* monoclinic Al2 Ga1 Mo1 Sc2 [C2/m], +5.4% shear strain between [010] and [100]: LDA calculated band gap 0.00 eV